Computed values

Task: estimate the binary-encounter-Bethe (BEB) theory on G0W0 levels//ωB97X-D3(BJ) result for gaseous SbO(OH) (name: hydroxooxoantimony) (remark: not checked against measurements).
Answer: ionization rate constant K$_{iz}$ for Maxwellian electrons at T$_{e}$ = 2 eV 1.8e-16 m³/s, ionization rate constant K$_{iz}$ for Maxwellian electrons at T$_{e}$ = 3 eV 1.6e-15 m³/s, ionization rate constant K$_{iz}$ for Maxwellian electrons at T$_{e}$ = 5 eV 1.1e-14 m³/s and ionization rate constant K$_{iz}$ for Maxwellian electrons at T$_{e}$ = 10 eV 5.5e-14 m³/s

Q: What does PBEsol on r2SCAN geometries give for an extra V atom in amorphous Ni60Nb40 (relaxed from the largest voids, mean over sites) (remark: the same calculation in r2SCAN missed its lab check; a learned potential made the glass; single hops understate the barrier to diffusion)?
A: The minimum single-hop barrier is 1.24 eV.

Task: estimate the optB88-vdW//rev-vdW-DF2 result for the O$_{3}$* → O$_{2}$* + O* step on the (10-15) facet of Ru precovered with 0.6 p-cymene per nm² (1.69 nm² cell, cymene: p-cymene) (remark: the same calculation in rev-vdW-DF2 missed its lab check on clean surfaces' barriers; the search may have missed a lower arrangement of the layer; no saddle, as the path falls straight to the products; a reactant or product has no intact minimum).
Answer: E$_{max}$(proposed path) − E(gas-phase reactant) -4.07 eV

Task: estimate the r2SCAN ΔSCF on r2SCAN+rVV10 geometries result for an O atom (in a molecule with no bond to the surface; bonded to C and P; one of 3 alike) of intact adsorbed PO(OMe)3 on α-cristobalite SiO2(101) with 4.9 single silanols per nm² (coverage 0.61 per nm²) (remark: its lab check passed, but had no case like this).
Answer: BE(O 1s) relative to E$_{vac}$ of the surface prior to adsorption (single-line experimental calibration) 539.34 eV, O 1s binding energy shift relative to the substrate peak 1.37 eV, initial-state component of the O 1s binding energy shift with respect to the substrate line 1.12 eV and relaxation contribution to the O 1s chemical shift with respect to the substrate peak 0.25 eV

Task: estimate the r2SCAN+rVV10 result for a Zr atom (in C6H18N3Zr; bonded to 3 N, and to 3 O of the surface) of the adsorbed product of the step O-H* + Zr(NMe2)4 → O-Zr(NMe2)3* + HNMe2 on amorphous HfO$_{2}$ with 6.7 OH groups/nm² (θ = 0.84 nm⁻²) (remark: one small patch, and a learned potential made the glass; the product may have lower forms).
Answer: shortest Zr-N bond distance 2.06 Å, largest bonded Zr–N distance 2.10 Å, shortest Zr–O_surf bond distance 2.16 Å, largest Zr(adsorbate)–O(surface) bond distance 2.49 Å and vertical offset Δz from the highest non-H atom of the pre-adsorption surface -0.4 Å

Task: estimate the r2SCAN+rVV10 result for the etch step CCl4(g) → CCl3 (on 1 Ag) + Cl (on 3 Ag) (CCl4 breaking its C-Cl bond) on (111)-oriented silver with a clean surface (lateral cell area of 1.15 nm²).
Answer: interatomic Cl-C distance in the activated complex (bond cleaved by the reaction) 2.07 Å and lower limit of the imaginary vibrational frequency at the transition state 189 cm^-1

Q: What does RPBE//rev-vdW-DF2 give for RuF4 adsorbed on Al/Ru-terminated RuAl(110) (remark: the same calculation in rev-vdW-DF2 missed its lab check on binding energies; some starts fell apart, so it may be short-lived)?
A: The harmonic Gibbs free energy of adsorption at 10 Pa and 200 °C is -2.14 eV, the harmonic Gibbs free energy of adsorption at 10 Pa and 300 °C is -1.84 eV and the harmonic Gibbs free energy of adsorption at 10 Pa and 400 °C is -1.55 eV.

Q: What does HSE06 on r2SCAN geometries give for an O atom (bonded to 3 Ga; 3.62 Å from the defect) at an O vacancy (charge +2; the missing O was bonded to 3 Ga; nearest metals Ga at 1.8 Å, Ga at 1.8 Å, Ga at 2.3 Å, Zn at 3.3 Å and Zn at 3.4 Å) in amorphous Ga-Zn-O with Ga:Zn = 1:1 (remark: such values missed their lab check; a learned potential made the glass; includes a lasting rearrangement of the glass)?
A: The ¹⁷O quadrupolar coupling constant C_Q is 6.06 MHz.

Task: estimate the harmonic transition-state theory on rev-vdW-DF2 result for the reaction CuCl* → Cu* + Cl* on Al/Cu-terminated η2-CuAl(001) (axes b < c < a) (remark: this method missed its lab check on barriers).
Answer: log10 of the rate constant of the forward reaction in s⁻¹ at 200 °C 8.0, log10 of the rate constant of the forward reaction in s⁻¹ at 300 °C 8.8, log10 of the rate constant of the forward reaction in s⁻¹ at 400 °C 9.3, log₁₀(k_−1/s⁻¹), reverse step, per site with θ = 1 for each reacting adsorbate, T = 300 °C 10.3 and log10 of the reaction probability per gas-surface collision at 300 °C 0.0

Task: estimate the HSE06 on r2SCAN geometries result for an O atom (bonded to 1 Ga and 3 Zn; 3.47 Å from the defect) at an O vacancy holding two H (charge +2; as one H on metal and a hydroxyl; the missing O was bonded to 2 Ga and 1 Zn; nearest metals Ga at 1.9 Å, Ga at 1.9 Å, Ga at 2.9 Å, Zn at 3.0 Å and Zn at 3.3 Å) in amorphous Ga-Zn-O with Ga:Zn = 1:2 (remark: such values missed their lab check; a learned potential made the glass; the sign means little, as η is near 1).
Answer: ¹⁷O quadrupolar coupling constant C_Q -2.07 MHz

Q: What does ωB97M-V/C-PCM//B3LYP-D4 give for the aqueous cleavage of the Si-O bond of Si(OSiH3)(CH3)2-OSiH3 (a cluster model of a low-k organosilicate) by two HF (3 further explicit waters, etchant at 1 mol/L, its parts already together, an alternative to the lowest path found, associative path) (remark: this method missed its lab check)?
A: The activation free energy at 25 °C (largest rise from the reactants or any earlier minimum) is 87.0 kJ/mol.

Task: estimate the RPBE on r2SCAN geometries result for platinum at an interstitial site in Nb$_{2}$N (niobium nitride) in P-31m (remark: not checked against measurements; a lower, disordered structure isn't counted).
Answer: solution energy of Pt relative to bulk Pt 5.43 eV

Task: estimate the LAK on r2SCAN geometries result for Zn-doped 3C-SiC (F-43m) with 3.12% of the C sites substituted (1.5×10²¹ cm⁻³) (periodic dopants in the neutral charge state, lattice vectors of the r2SCAN-relaxed undoped host, spin-orbit effects omitted) (remark: not checked against measurements).
Answer: spin-down (minority) shift on doping of the lowest branch of the split conduction band edge -0.096 eV, spectral weight of the lowest component of the split conduction band minimum in the minority-spin channel 30 %, shift due to doping of the second-lowest minority-spin level arising from the splitting of the conduction band minimum (CBM) 0.173 eV and minority-spin spectral weight of the second-lowest CBM sublevel 65 %

Q: What does optB86b-vdW give for a CdI$_{2}$-type ZnBr$_{2}$ layer stacked antiparallel on HfSe$_{2}$ in the AbC BaC configuration (site order bottom to top, uppercase = anion, coherently strained layers) (remark: not checked against measurements)?
A: The VBM relative to the vacuum level above is -5.569 eV and the conduction band minimum relative to the top vacuum level is -5.082 eV.

Q: What does one-shot HSE06 on r2SCAN+rVV10 orbitals and geometries give for a free-standing (100) film of 6 cation layers cut from polar orthorhombic (Pca21) HfO2 (polar axis c, 1×2 cell, bare, doped with 1 Zr for Hf per 51 Å² cell, dopants in the outermost cation layer) (remark: not checked against measurements)?
A: The solution energy (taking up monoclinic ZrO2 and giving off monoclinic HfO2) is -0.131 eV per Zr.

Task: estimate the ωB97M-V/SMD//B3LYP-D4 with no outer waters and a literature proton hydration energy result for H⁺ release from aqueous [Sc(C$_{4}$H$_{4}$O$_{6}$)(H$_{2}$O)$_{4}$]⁺ to form dissolved [Sc(C$_{4}$H$_{3}$O$_{6}$)(H$_{2}$O)$_{4}$] (ligand, in any protonation state: L-tartrate) (remark: this method missed its lab check; the method's mean absolute error on like measurements is 4.1 log units).
Answer: −log K$_{a}$ at 25 °C 2.2 and Δ$_{r}$G° at 25 °C 12.3 kJ/mol

Task: estimate the r2SCAN meta-GGA result for the Ir(210) surface in Fm-3m (slab thickness 15.5 Å, 1×1 surface unit cell, geometry optimized, interplanar distance at the cut 0.86 Å, uppermost Ir atom).
Answer: outward displacement from the ideal bulk position -0.17 Å, in-plane shift Δr$_{∥}$ from the bulk lattice site 0.00 Å, QTAIM atomic charge -0.06 e and minimum Ir-Ir distance 2.582 Å

Q: What does r2SCAN+rVV10 give for polar orthorhombic (Pca21) HfO$_{2}$ with Y on 6.25% of the cation sites and Mo on 3.12% of the cation sites (cell and ions relaxed to zero stress, single Hf$_{29}$Y$_{2}$MoO$_{64}$ SQS cell) (remark: not checked against measurements)?
A: The a is 5.245 Å, the b is 5.034 Å and the c-axis lattice constant is 5.059 Å.

Task: estimate the DFT (PBEsol) result for the vacancy–carbon complex ($\mathrm{V_{Ni}}$–$\mathrm{C_{i}}$) in Ni$_{2}$Si (nickel silicide) in Pnma (vacant Ni 4c position whose closest neighbor is Si, 2.32 Å away) (remark: not checked against measurements).
Answer: E$_{f}$ − E$_{f}$,min for C sites, Ni-rich limit bounded by zero native defect formation energy 2.05 eV, E$_{f}$ − E$_{f}$,min for C sites, Si-rich limit bounded by zero native defect formation energy 0.28 eV and formation energy relative to the most stable C site, at the midpoint of the chemical potential range 0.57 eV

Q: What does transition-state theory with Eckart tunneling on PBE0-D3(BJ)//ωB97X-D3(BJ) give for the gas-phase oxidative addition Ru(CH3)Cp(CO) + CH3OH → RuH(CH3O)(CH3)Cp(CO) (remark: the same calculation in ωB97M-V missed its lab check on rates; may be far slower at low pressure)?
A: The log10 of the high-pressure-limit rate constant (cm³ molecule⁻¹ s⁻¹) at 100 °C is -19.6, the log10 of the high-pressure-limit rate constant (cm³ molecule⁻¹ s⁻¹) at 200 °C is -18.7, the log10 of the high-pressure-limit rate constant (cm³ molecule⁻¹ s⁻¹) at 300 °C is -18.1 and the log10 of the high-pressure-limit rate constant (cm³ molecule⁻¹ s⁻¹) at 400 °C is -17.6.

Q: What does HSE06+D3(BJ)//r2SCAN+rVV10 give for 4-atom Bi cluster on a free-standing MoS$_{2}$ monolayer with 1/16 of the top-layer S atoms removed (most stable structure located, not reacted with the substrate) (remark: the same calculation in r2SCAN+rVV10 missed its lab check)?
A: The energy released per atom on forming the adsorbed cluster from free gas-phase atoms (positive if exothermic) is 2.74 eV.

Task: estimate the HSE06 on r2SCAN geometries result for rutile GeO2 (P42/mnm) with Cl on 3.12% of the O sites (2.2×10²¹ cm⁻³) (periodic array of neutral dopants, at the undoped r2SCAN lattice, no spin-orbit coupling) (remark: not checked against measurements).
Answer: Fermi level position above the CBM (pristine host, same electron density, compensating jellium) 1.657 eV

Q: What does r2SCAN+rVV10 on rescaled rev-vdW-DF2 geometries give for one As solute atom at a substitutional site 3.4 Å under the FM Ni(100) surface (remark: the same calculation in rev-vdW-DF2 missed its lab check on pure metals)?
A: The As-for-Ni substitutional energy with μ(As) = E(AsH$_{3}$, gas) − (3/2)E(H$_{2}$, gas) and μ(Ni) = E(FM bulk Ni) per atom is -1.05 eV and the E$_{seg}$ (vs. equivalent site 5.2 Å deep, negative when this site is preferred) is 0.03 eV.

Task: estimate the HSE06 hybrid DFT result for chlorine interstitial (Cl_i) in amorphous In-Ga oxide with In:Ga = 1:2 (site where the -1 charge state is a chloride anion, Cl coordinated to three In atoms at 2.56, 2.56 and 2.73 Å, E$_{F}$ at the conduction band edge, with respect to 1/2 Cl$_{2}$) (remark: a learned potential made the glass; not checked against measurements; one site in one model; includes a lasting rearrangement of the glass).
Answer: formation energy in charge state -1 -0.49 eV